Computed values

Q: What does r2SCAN give for a Zn atom (bonded to 4 O; 3.93 Å from the defect) at an O vacancy holding one H (charge +1; as H on metal; the missing O was bonded to 3 Ga and 1 Zn; nearest metals Ga at 1.8 Å, Ga at 2.2 Å, Ga at 2.3 Å, Zn at 2.3 Å and Ga at 2.9 Å) in a-InGaZnO (In:Ga:Zn = 1:3:2) (remark: such values missed their lab check; a learned potential made the glass)?
A: The ⁶⁷Zn quadrupole coupling constant (C_Q) is 24.3 MHz and the electric field gradient asymmetry parameter is 0.42.

Q: What does HSE06 on r2SCAN geometries give for a Zn atom (bonded to 4 O; 3.21 Å from the defect) at interstitial H (charge -1; as H on metal; nearest metals Zn at 1.6 Å, Zn at 1.9 Å, In at 2.9 Å, Zn at 3.0 Å and Zn at 3.0 Å) in amorphous oxide of In and Zn in the atomic ratio 1:3 (remark: such values missed their lab check; a learned potential made the glass; usually not the lowest form at this charge)?
A: The ⁶⁷Zn quadrupole coupling constant (C_Q) is 20.5 MHz.

Q: What does r2SCAN give for a Zn atom (bonded to 4 O; 2.60 Å from the defect) at interstitial H (charge +1; as a hydroxyl; nearest metals Zn at 2.3 Å, Ga at 2.4 Å, Zn at 2.6 Å, Zn at 2.8 Å and Ga at 3.1 Å) in amorphous oxide of Ga and Zn in the atomic ratio 2:1 (remark: such values missed their lab check; a learned potential made the glass; the sign means little, as η is near 1)?
A: The ⁶⁷Zn quadrupole coupling constant (C_Q) is 15.9 MHz and the electric field gradient asymmetry parameter is 0.96.

Task: estimate the r2SCAN result for a Zn atom (bonded to 4 O at 1.86 to 2.06 Å) in a-InGaZnO (In:Ga:Zn = 1:1:2) (defect-free, quenched sample 6) (remark: such values missed their lab check; a learned potential made the glass).
Answer: ⁶⁷Zn quadrupole coupling constant (C_Q) -26.5 MHz and electric field gradient asymmetry parameter 0.13

Task: estimate the HSE06 on r2SCAN geometries result for a Zn atom (bonded to 4 O; 3.45 Å from the defect) at an O vacancy (charge +2; the missing O was bonded to 2 In and 2 Zn; nearest metals Zn at 2.1 Å, In at 2.4 Å, In at 2.5 Å, Zn at 2.5 Å and In at 3.2 Å) in a-InGaZnO (In:Ga:Zn = 3:1:2) (remark: such values missed their lab check; a learned potential made the glass).
Answer: ⁶⁷Zn quadrupole coupling constant (C_Q) 23.0 MHz

Q: What does r2SCAN give for a Zn atom (bonded to 6 O; to 4 O without the defect; 2.48 Å from the defect) at interstitial H (charge +1; as a hydroxyl; nearest metals Ga at 2.3 Å, Zn at 2.5 Å, In at 2.6 Å, In at 2.9 Å and Ga at 2.9 Å) in a-InGaZnO (In:Ga:Zn = 1:3:6) (remark: such values missed their lab check; a learned potential made the glass)?
A: The ⁶⁷Zn quadrupole coupling constant (C_Q) is -27.0 MHz and the electric field gradient asymmetry parameter is 0.12.

Q: What does r2SCAN give for a Zn atom (bonded to 5 O; 3.73 Å from the defect) at an O vacancy (charge +2; the missing O was bonded to 2 In, 1 Ga and 1 Zn; nearest metals Ga at 2.2 Å, Zn at 2.4 Å, In at 2.4 Å, In at 3.0 Å and Zn at 3.4 Å) in amorphous InGaZnO4 (remark: such values missed their lab check; a learned potential made the glass)?
A: The ⁶⁷Zn quadrupole coupling constant (C_Q) is 16.3 MHz and the electric field gradient asymmetry parameter is 0.15.

Task: estimate the LAK on r2SCAN geometries result for a Zn atom (with a share of the trapped electrons; neighbours O at 1.94, 1.94 and 2.03 Å; nearest metal In at 2.68 Å; 1.68 Å from the defect) at an O vacancy (charge 0; the missing O was bonded to 1 In and 4 Zn; nearest metals Zn at 1.7 Å, Zn at 1.7 Å, In at 2.3 Å, Zn at 2.3 Å and Zn at 2.4 Å) in amorphous oxide of In and Zn in the atomic ratio 1:5 (remark: such values missed their lab check; a learned potential made the glass; it may ionize in a larger cell; the sign means little, as η is near 1).
Answer: ⁶⁷Zn quadrupole coupling constant (C_Q) 17.0 MHz and electric field gradient asymmetry parameter 0.97

Q: What does LAK on r2SCAN geometries give for a Zn atom (bonded to 3 O; 3.84 Å from the defect) at an O vacancy (charge +2; the missing O was bonded to 1 In, 1 Ga and 1 Zn; nearest metals In at 2.3 Å, Zn at 2.5 Å, Ga at 2.7 Å, In at 3.4 Å and In at 3.5 Å) in a-InGaZnO (In:Ga:Zn = 1:1:4) (remark: such values missed their lab check; a learned potential made the glass)?
A: The ⁶⁷Zn quadrupole coupling constant (C_Q) is 53.8 MHz.

Task: estimate the r2SCAN result for a Zn atom (bonded to 4 O; 3.92 Å from the defect) at an O vacancy holding one H (charge -1; as H on metal; the missing O was bonded to 1 In, 1 Ga and 1 Zn; nearest metals In at 1.7 Å, In at 2.0 Å, In at 2.3 Å, Zn at 2.3 Å and Zn at 3.7 Å) in amorphous In-Ga-Zn oxide (In:Ga:Zn = 5:1:6) (remark: such values missed their lab check; a learned potential made the glass; the structure isn't a minimum in HSE06; metals trap two of the electrons, and in HSE06 such forms are almost never as stable as charge +1).
Answer: ⁶⁷Zn quadrupole coupling constant (C_Q) -18.4 MHz and electric field gradient asymmetry parameter 0.43

Q: What does r2SCAN give for a Zn atom (bonded to 4 O; 3.98 Å from the defect) at an O vacancy (charge +2; the missing O was bonded to 2 Ga and 1 Zn; nearest metals Zn at 2.2 Å, Ga at 2.3 Å, Ga at 2.6 Å, Zn at 3.3 Å and Zn at 3.5 Å) in a-InGaZnO (In:Ga:Zn = 1:2:1) (remark: such values missed their lab check; a learned potential made the glass)?
A: The ⁶⁷Zn quadrupole coupling constant (C_Q) is -19.6 MHz and the electric field gradient asymmetry parameter is 0.84.

Q: What does HSE06 on r2SCAN geometries give for a Zn atom (bonded to 5 O; 3.71 Å from the defect) at an O vacancy holding two H (charge +2; as one H on metal and a hydroxyl; the missing O was bonded to 2 In and 2 Zn; nearest metals Zn at 1.9 Å, In at 2.0 Å, In at 2.3 Å, Zn at 3.0 Å and Zn at 3.5 Å) in amorphous oxide of In and Zn in the atomic ratio 1:2 (remark: such values missed their lab check; a learned potential made the glass)?
A: The ⁶⁷Zn quadrupole coupling constant (C_Q) is 19.1 MHz.

Q: What does r2SCAN give for a Zn atom (bonded to 5 O; to 4 O without the defect; 3.80 Å from the defect) at interstitial H (charge -1; as a hydroxyl; nearest metals In at 2.5 Å, In at 2.6 Å, In at 2.6 Å, In at 2.7 Å and Zn at 3.4 Å) in a-InGaZnO (In:Ga:Zn = 5:1:3) (remark: such values missed their lab check; a learned potential made the glass; it may ionize in a larger cell; metals trap two of the electrons, and in HSE06 such forms are almost never as stable as charge +1; includes a lasting rearrangement of the glass)?
A: The ⁶⁷Zn quadrupole coupling constant (C_Q) is 11.7 MHz and the electric field gradient asymmetry parameter is 0.84.

Task: estimate the LAK on r2SCAN geometries result for a Zn atom (bonded to 4 O; 3.30 Å from the defect) at interstitial H (charge -1; as H on metal; nearest metals In at 1.9 Å, In at 2.0 Å, Zn at 3.1 Å, Zn at 3.3 Å and Zn at 3.5 Å) in a-InGaZnO (In:Ga:Zn = 2:1:2) (remark: such values missed their lab check; a learned potential made the glass; usually not the lowest form at this charge; includes a lasting rearrangement of the glass).
Answer: ⁶⁷Zn quadrupole coupling constant (C_Q) 24.5 MHz

Task: estimate the r2SCAN result for a Zn atom (bonded to 4 O; 3.77 Å from the defect) at interstitial H (charge -1; as a hydroxyl; nearest metals Zn at 2.5 Å, Zn at 2.5 Å, Zn at 2.6 Å, Zn at 2.6 Å and Zn at 3.1 Å) in amorphous Ga-Zn oxide (Ga:Zn = 1:5) (remark: such values missed their lab check; a learned potential made the glass; metals trap two of the electrons, and in HSE06 such forms are almost never as stable as charge +1; includes a lasting rearrangement of the glass).
Answer: ⁶⁷Zn quadrupole coupling constant (C_Q) 9.0 MHz and electric field gradient asymmetry parameter 0.66

Q: What does HSE06 on r2SCAN geometries give for a Zn atom (bonded to 4 O; 3.91 Å from the defect) at interstitial H (charge -1; as H on metal; nearest metals Zn at 1.7 Å, Zn at 1.7 Å, Zn at 2.8 Å, Ga at 2.8 Å and Zn at 3.1 Å) in amorphous Ga-Zn oxide (Ga:Zn = 1:2) (remark: such values missed their lab check; a learned potential made the glass; usually not the lowest form at this charge)?
A: The ⁶⁷Zn quadrupole coupling constant (C_Q) is 28.9 MHz.

Q: What does r2SCAN give for a Zn atom (bonded to 4 O; 2.66 Å from the defect) at interstitial H (charge -1; as a hydroxyl; nearest metals In at 2.6 Å, Zn at 2.7 Å, In at 2.7 Å, In at 2.7 Å and Zn at 2.8 Å) in amorphous In-Zn oxide (In:Zn = 2:1) (remark: such values missed their lab check; a learned potential made the glass; it may ionize in a larger cell; metals trap two of the electrons, and in HSE06 such forms are almost never as stable as charge +1)?
A: The ⁶⁷Zn quadrupole coupling constant (C_Q) is 31.6 MHz and the electric field gradient asymmetry parameter is 0.67.

Q: What does HSE06 on r2SCAN geometries give for a Zn atom (bonded to 4 O at 1.91 to 2.06 Å) in amorphous Ga-Zn oxide (Ga:Zn = 1:1) (defect-free, quenched sample 2) (remark: such values missed their lab check; a learned potential made the glass; the sign means little, as η is near 1)?
A: The ⁶⁷Zn quadrupole coupling constant (C_Q) is -22.0 MHz.

Q: What does r2SCAN give for a Zn atom (bonded to 4 O; 3.27 Å from the defect) at an O vacancy holding two H (charge 0; as two H on metals; the missing O was bonded to 3 In and 1 Ga; nearest metals Ga at 1.8 Å, In at 2.3 Å, In at 2.7 Å, In at 2.7 Å and In at 3.4 Å) in a-InGaZnO (In:Ga:Zn = 3:1:1) (remark: such values missed their lab check; a learned potential made the glass)?
A: The ⁶⁷Zn quadrupole coupling constant (C_Q) is 29.2 MHz and the electric field gradient asymmetry parameter is 0.08.